Computed values

[HSE06] near-interface H_i at the Al0.25Ga0.75N(0001)/Al2O3 interface, 4.8 Å into the amorphous Al2O3 from interface 1, the Ga face, (0001), of Al0.25Ga0.75N against Al2O3, bonded to 1 O at charge +1, bonded to 1 Al at charge -1 (remark: one site in one model; the H stays a proton, with its electrons on the stack's own atoms; this method missed its lab check): isotropic hyperfine coupling constant A_iso of the 27Al nucleus with the most spin density, charge state 0 = 387.8 MHz
[B3LYP-D4/C-PCM] aqueous reaction TiF3-OSi(OH)3 + HCl (Ti–O cleavage, Ti silicate cluster model), 3 further explicit waters, etchant at 1 mol/L, its parts already together, a path on which the metal first binds the new group (remark: this method missed its lab check; rough, as its top isn't a saddle; the metal has fewer neighbors than in many solids, so may react far more easily than its film; the metal may hold too few waters; ωB97M-V's barriers on metals are below measured ones; forms with a further bridge, which can be much lower, were left out): free energy difference at 25 °C between the two points that fix the ωB97M-V barrier (upper minus lower) = 35.5 kJ/mol
[HSE06] wurtzite GaN (P6_3mc, #186), B on the Ga site neighboring a native Ga interstitial (B(Ga)–Ga(i)), charge 0, spin 1/2, about Cs symmetry, nucleus: Ga with 4 N at 1.97 to 2.01 Å, 2.5 Å from the atom with the most spin: e²qQ/h for ⁶⁹Ga = 12.0 MHz, η = 0.49, atomic spin population (Voronoi partitioning) = 0.012 electrons, integrated s spin density inside the atomic PAW sphere = 0.002 electrons, p-orbital spin population in the atom's PAW sphere = 0.003 electrons, d-orbital spin population in the atom's PAW sphere = 0.004 electrons
[r²SCAN] amorphous Ga-Zn oxide (Ga:Zn = 1:1), Ga atom (bonded to 4 O; 3.80 Å from the defect) at interstitial H (charge -1; as a hydroxyl; nearest metals Zn at 2.2 Å, Zn at 2.5 Å, Ga at 2.7 Å, Ga at 2.8 Å and Ga at 3.0 Å) (remark: such values missed their lab check; a learned potential made the glass; metals trap two of the electrons): ⁷¹Ga quadrupole coupling C_Q (eQV_zz/h) = 22.2 MHz, quadrupole asymmetry parameter η = 0.68
[r²SCAN] a-In-Ga-O (cation ratio In:Ga = 2:1), In atom (with a share of the trapped electrons; neighbours O at 2.12, 2.25, 2.27 and 2.29 Å; nearest metal Ga at 2.75 Å; 1.97 Å from the defect) at an O vacancy holding one H (charge -1; as H on metal; the missing O was bonded to 2 In and 1 Ga; nearest metals Ga at 1.5 Å, In at 2.0 Å, In at 2.6 Å, In at 3.2 Å and Ga at 3.2 Å) (remark: not checked against measurements; a learned potential made the glass; it may ionize in a larger cell; metals trap two of the electrons, and in HSE06 such forms are almost never as stable as charge +1; without the cell's charged background, about 0.2 eV higher per unit of positive charge; with the core hole its sign may differ): ΔE_B(In 1s, initial state) with respect to the pristine-film In average = 0.12 eV, ΔE_B(In 1s, initial state) with respect to the same site in the defect-free cell = 0.02 eV
[HSE06 on r2SCAN geometries] amorphous In-Ga oxide (In:Ga = 1:1), O atom (bonded to 3 In and 1 Ga; 2.76 Å from the defect) at an O vacancy holding one H (charge -1; as H on metal; the missing O was bonded to 3 In and 1 Ga; nearest metals Ga at 1.7 Å, In at 2.0 Å, In at 2.4 Å, In at 2.7 Å and In at 2.9 Å) (remark: such values missed their lab check; a learned potential made the glass; the structure isn't a minimum in HSE06; it may ionize in a larger cell; metals trap two of the electrons, and in HSE06 such forms are almost never as stable as charge +1): ¹⁷O C_Q = 3.13 MHz
[r2SCAN+rVV10 on rescaled rev-vdW-DF2 geometries] Si-terminated (112) slab of tetragonal MoSi2 with Sc substituted at one Si site 0.5 Å below the surface, Sc relaxes off the site (remark: the same calculation in rev-vdW-DF2 missed its lab check on pure metals): Sc_Si defect formation energy with chemical potentials from solid Sc and solid Si = -0.98 eV, ΔE_seg (this site minus the equivalent site at 4.4 Å depth) = -1.88 eV
[r2SCAN on r2SCAN+rVV10 geometries] bare monoclinic ZrO2(-111), intact adsorbed hexafluorobutadiene, coverage 0.75 per nm² (remark: at best metastable, as a reacted form is lower): vacuum-level shift upon adsorption (vs. the adsorbate-free surface) = 0.26 eV
[optB88-vdW on rev-vdW-DF2 geometries] bare Ni(111), ordered monolayer of the alkyne C12H5F17 (R-C≡CH → RCC* + ½ H2, R = 1H,1H,2H,2H-perfluorodecyl), 2.75 molecules per nm², 1 per cell (remark: this kind of calculation missed its lab check; such changes were mostly too negative; noisy by about 0.05 eV): work-function modification Δϕ due to the coating = 0.20 eV
[RPBE ΔSCF on r2SCAN+rVV10 geometries] bare TiN (100) substrate, Si atom (in Cl3Si; bonded to 3 Cl, and to Ti of the surface; one of 2 alike) of the adsorbed product of the step Si2Cl6 → SiCl3* + SiCl3* (SiCl3 = trichlorosilyl), coverage 0.86 per nm² (remark: its lab check passed, but had no case like this; the product may have lower forms): Si 2p3/2 core-level binding energy relative to E_F (calibrated against one experimental peak) = 101.83 eV
[r²SCAN] Si_Ga substitutional defect near the Si3N4/Al0.25Ga0.75N interface, polar-face model, 3.9 Å into the Al0.25Ga0.75N from interface 2, the N face, (000-1), of Al0.25Ga0.75N against Si3N4, at a site bonded to 4 N (remark: one site in one model; shallow levels aren't counted): stable charge from the valence band maximum to the conduction band minimum of Al0.25Ga0.75N = 1 e
[HSE06] antimonselite (Sb2Se3), O on the Se site (O(Se)), on the 4c site with 3 Sb neighbours at a mean 2.76 Å, with the pure elements as reservoirs (remark: a lower state may be missing; not checked against measurements): defect formation enthalpy with the Fermi energy at midgap = -1.06 eV, favoured charge state with the Fermi energy at the middle of the band gap = 0.00 e, formation energy in the 0 charge state with the Fermi level at the valence band maximum = -1.06 eV
[CCSD(T)//ωB97X-D3(BJ)] the gas-phase dissociative ionization e⁻ + Rh(SiH3)(CO)3 → Rh(SiH3)(CO)2⁺ + CO + 2 e⁻ (remark: not checked against measurements): 0 K thermochemical threshold energy = 9.24 eV
[BEEF-vdW on rescaled rev-vdW-DF2 geometries] Pd in place of one Cu atom in the top plane of the Cu(111) surface (remark: the same calculation in rev-vdW-DF2 missed its lab check on pure metals): Pd_Cu defect formation energy with chemical potentials from solid Pd and solid Cu = -0.51 eV, ΔE_seg (this site minus the equivalent site at 4.1 Å depth) = -0.08 eV
[optB88-vdW//rev-vdW-DF2] the reaction CH3CH2I* → CH2CH2I* + H* on Ir(111) precovered with 7.8 CO per nm², 1.03 nm² cell (remark: the same calculation in rev-vdW-DF2 missed its lab check on clean surfaces' barriers; the barrier may be too high, as the path starts above the reactants' lowest state; the layer rearranges into a higher form than its reference, and a lower one may exist): apparent activation energy relative to the gas-phase reactant = 1.00 eV, ΔE_a,app (covered − clean), with gas-phase reference states = 1.90 eV
[r2SCAN+rVV10] single O2 molecule + free-standing graphene with a 6-atom, single-hexagon pore (remark: r2SCAN+rVV10 missed its lab check on the few such cases measured; one such state, which may not be the lowest): energy of the dissociatively chemisorbed state relative to the isolated molecule and sheet = -8.92 eV
[LC-ωPBE-D3(BJ)/SMD//B3LYP-D4] the aqueous cleavage of the Sn-O bond of Sn(OH)3-OSn(OH)3 (a cluster model of SnO2) by two HF, 3 further explicit waters, etchant at 1 mol/L, its parts already together, a path on which the metal first binds the new group (remark: this method missed its lab check; includes the metal's uptake of water; the metal may hold too few waters; forms with a further bridge, which can be much lower, were left out): ΔG(separated reactants → TS2) for Sn–F bond formation with transfer of H at 25 °C = -97.3 kJ/mol
[r2SCAN+rVV10] Ta(110) with 0.8 F per nm² on its terrace, etch step *TaF4 + *F → TaF5(g) (the Ta is an adatom, and takes F from the terrace), 1.23 nm² cell (remark: not checked against measurements; other bonds change too): reaction energy to the separated products = 3.65 eV, reaction energy to the adsorbed products, before desorption = 0.39 eV, desorption energy (E_des) of the gas-phase product = 3.26 eV, ΔE_des of the volatile product from its most stable adsorbed configuration located = 2.49 eV
[harmonic transition-state theory on optB88-vdW//rev-vdW-DF2] the reaction cyclo[C(CC)CHCHCHCH]* → cyclo[C(CC)CCHCHCH]* + H* on Al/Ru-terminated RuAl(110) (remark: the same calculation in rev-vdW-DF2 missed its lab check on barriers): log10 of the forward rate constant in s⁻¹ at 200 °C = 7.6, log10 of the forward rate constant in s⁻¹ at 300 °C = 8.6, log10 of the forward rate constant in s⁻¹ at 400 °C = 9.3, log10 k_b (s⁻¹ per site, unit coverages) at 300 °C = 8.3
[RPBE//r2SCAN+rVV10] otherwise clean GaAs(001) with the c(4×4)α reconstruction, reaction C2H5* → C2H5(g) (desorption of a radical) at a surface Ga atom, a neighbouring As bears nothing, the dimer is the middle one of its block, 1.28 nm² cell (remark: not checked against measurements): ΔE_des = 1.33 eV
[ωB97M-V/SMD//B3LYP-D4] Si–O bond cleavage in Si(OH)2F-OSi(OH)3 (a cluster model of SiO2) by HF2⁻ in aqueous solution, 6 further explicit waters, etchant at 1 mol/L, associative path (remark: this method missed its lab check): E_el(reactant complex) − E_el(separated reactants) = -76.6 kJ/mol, TS1 electronic energy relative to infinitely separated reactants (Si-F bond forming, H transferring) = -46.7 kJ/mol, electronic energy of the adduct intermediate relative to the separated reactants = -77.5 kJ/mol, ΔE(TS2, Si–O cleavage + H transfer) vs. separated reactants = -42.8 kJ/mol, electronic energy ΔE of the product complex referenced to the free reactants = -96.7 kJ/mol
[rev-vdW-DF2//r2SCAN+rVV10] bare GaSb(110), reaction AsH2C(CH3)3(g) → AsH2* + C(CH3)3* (dissociative adsorption; AsH2 goes to the Ga atom and C(CH3)3 to the Sb atom) at two bonded surface atoms (bare Ga and bare Sb), 1.58 nm² cell (remark: not checked against measurements): pre-reaction adsorption energy, negative when bound = -0.77 eV, reaction energy from separated reactants to product = -0.76 eV
[ωB97X-D3(BJ)] intermediate of the gas-phase ligand exchange AlH(CH3)2 + Al(N(CH3)2)3 → Al(N(CH3)2)(CH3)2 + AlH(N(CH3)2)2, singlet, with both the old and the new bonds: length of the Al–H bond that is cleaved in the reaction = 1.76 angstrom, MBO(Al–H) for the bond broken during the reaction = 0.45, length of the Al–N bond that is cleaved in the reaction = 1.96 angstrom, MBO(Al–N) for the bond broken during the reaction = 0.65, Al–N distance (bond formed in the reaction) = 1.95 angstrom, Mayer bond order of the new Al–N bond made by the reaction = 0.62
[RPBE] diffusion of the pair of substitutional Ni and a vacancy on Si sites in bulk C11b WSi2 (remark: not checked against measurements): activation barrier for migration = 0.47 eV